First-principles data

When Sc3Mo (Immm, orthorhombic) is calculated with DFT (PBEsol) (remark: without LO-TO splitting), the highest phonon wavenumber at q = 0 (without LO–TO splitting) is 247 1/cm.

When In5P2As2Sb (I-4m2, tetragonal) is calculated with r2SCAN meta-GGA, the Debye temperature (elastic) is 255.0 K.

We ran DFT (PBEsol) on CsH2I (Pmmn, orthorhombic) and found that its computed energy band gap is 4.3 eV.

We ran r2SCAN meta-GGA on KNaSb2O4 (C2, monoclinic) and found that its formation enthalpy is -1.6 eV atom⁻¹.

When Sc3NiCu2 (Cmmm) (+3% biaxial strain in the (001) plane, other dimensions held) is calculated with DFT (PBEsol) (remark: without LO-TO splitting), the highest phonon wavenumber at q = 0 (without LO–TO splitting) is 217 1/cm.

When Ti2IrGe5 (C222, orthorhombic) is calculated with rSCAN, the density of electronic states g(E) within roughly 0.2 eV on either side of the Fermi level is 0.462 states/eV per atom.

When SrCaCu2 (Amm2) is calculated with r2SCAN meta-GGA, the calculated density is 4.075 g/cm³, the mean NN distance is 2.757 Å, the unit-cell edge length a is 4.295 Å, the unit cell dimension b is 4.323 Å, the unit-cell edge length c is 11.19 Å and the avg. 1NN shell distance (Cu site) is 2.933 Å.

We ran DFT (PBEsol) on Mg2V2O7 (C2/m, monoclinic) (remark: doubtful) and found that its conduction-band effective mass is 2.24 m_0.

We ran r2SCAN meta-GGA on Mg6RhAg (I4/mmm, tetragonal) and found that its volume is 19 Å³/atom.

We ran r2SCAN+D3(BJ)-ATM+SOC on BeZnSe2 (R3m, rhombohedral) and found that its volume is 20 Å³/atom.

When tetragonal zircon BiVO4 (+1.6% axial strain along [100] at fixed cross-section) is calculated with MACE-MPA-0 (machine-learned potential), the elastic strain energy is 1.996 meV atom⁻¹ and the uniaxial normal stress (compression negative) is 2.583 GPa.

We ran HSE06 hybrid DFT on CuInAl3GaS8 (R3m, rhombohedral) and found that its formation enthalpy is -1.0 eV atom⁻¹.